{"compound": "RhPdGa2", "space_group": "#123", "method": "r2SCAN", "interband contribution to ε2 at 0.5 eV": 27, "interband contribution to ε2 at 0.75 eV": 17, "interband contribution to ε2 at 1 eV": 18, "interband contribution to ε2 at 1.25 eV": 21, "interband contribution to ε2 at 1.5 eV": 14, "interband contribution to ε2 at 2 eV": 12}
{"compound": "C14H8Br2", "space_group": "C2/c", "method": "r²SCAN+rVV10 shifted to the HSE06 gap", "n∞": 2.01, "high-frequency dielectric constant ε∞": 4.04, "n(589 nm)": 2.12, "long-wavelength refractive-index anisotropy": 0.670, "birefringence at 589 nm": 0.821, "Abbe no.": 11}
{"compound": "C15H18N2O4", "space_group": "#2", "method": "r²SCAN+rVV10", "mean Bader charge on carbon atoms [e]": 0.35, "mean Bader charge on hydrogen atoms [e]": 0.06, "mean Bader charge on oxygen atoms [e]": -1.07, "mean Bader charge on nitrogen atoms [e]": -0.97}
{"compound": "MnSb2O6", "space_group": "#150", "system": "121Sb Mössbauer spectrum", "method": "r2SCAN", "average isomer shift relative to InSb [mm/s]": 7.94}
{"compound": "MgZr2Ti", "space_group": "#123", "method": "r2SCAN", "reflectivity (450 nm) [%]": 61, "reflectivity (550 nm) [%]": 62, "reflectivity (633 nm) [%]": 62, "reflectivity (650 nm) [%]": 63}
{"compound": "Ni3IrGa2", "space_group": "#10", "method": "r2SCAN", "distance between the nearest nickel and gallium atoms [Å]": 2.45, "distance between the nearest iridium and gallium atoms [Å]": 2.54}
{"compound": "BiCo3O8", "space_group": "P21", "method": "r²SCAN+U", "enthalpy of formation [eV per atom]": -0.87}
{"compound": "SrSiO3", "space_group": "#19", "method": "r2SCAN", "K/μ": 1.71, "longitudinal wave velocity [km s⁻¹]": 5.47, "sound velocity vT (shear mode) [km s⁻¹]": 3.13, "average sound velocity [km s⁻¹]": 3.48, "Debye characteristic temperature [K]": 428, "minimum lattice thermal conductivity [W m-1 K-1]": 1.1}
{"compound": "Rb2OsO3", "space_group": "#176", "method": "r²SCAN+rVV10", "E_hull [meV atom⁻¹]": 64, "cohesive energy [eV per atom]": 4.56, "ρ [g/cc]": 4.82, "formation energy with SOC [eV per atom]": -1.414}
{"compound": "SrCuS2", "space_group": "#63", "method": "r2SCAN", "atomic volume [Å^3/atom]": 23.1}
{"compound": "CaSb6S8I4", "space_group": "#2", "system": "121Sb Mössbauer spectrum", "method": "r²SCAN+rVV10", "average isomer shift relative to InSb [mm/s]": -5.77}
{"compound": "YRu2B2", "space_group": "I4/mmm", "method": "r2SCAN", "bare Drude plasma energy [eV]": 4.13, "lowest unscreened intraband plasma energy over electric-field directions [eV]": 2.95, "position of the lowest plasmon resonance [eV]": 14.56, "solar-weighted absorptance of an optically thick sample [%]": 56, "fraction of daylight transmitted by a 10-nm-thick film [%]": 36, "spectral extent of optical hyperbolicity [eV]": 0.26}
{"compound": "Ba2Ca2OSe2F2", "space_group": "I4/mmm", "method": "r2SCAN", "average atomic basin volume of barium from Bader analysis [Å³]": 25.5, "average atomic basin volume of calcium from Bader analysis [Å³]": 12.8, "average atomic basin volume of oxygen from Bader analysis [Å³]": 17.5, "average atomic basin volume of selenium from Bader analysis [Å³]": 38.2, "average atomic basin volume of fluorine from Bader analysis [Å³]": 15.0}
{"compound": "TiPd6Cu", "space_group": "#123", "method": "r2SCAN", "reflectivity (450 nm) [%]": 66, "reflectivity (550 nm) [%]": 69, "reflectivity (633 nm) [%]": 66, "reflectivity (650 nm) [%]": 65}
{"compound": "PtSe2", "space_group": "#166", "lab value": "PtSe2 (1T, P-3m1): band gap = 0.62 eV (film, bilayer, scanning tunneling spectroscopy)", "method": "r²SCAN + spin-orbit coupling", "r2SCAN Eg w/ SOC [eV]": 0.20}
{"compound": "ScHfCu2Ge2", "space_group": "#156", "method": "r2SCAN", "Sc-3d N(EF) per eV per Sc atom": 0.68, "Hf-5d N(EF) per eV per Hf atom": 0.87, "Cu-3d N(EF) per eV per Cu atom": 0.11, "Ge-4s N(EF) per eV per Ge atom": 0.009, "Ge-4p N(EF) per eV per Ge atom": 0.15}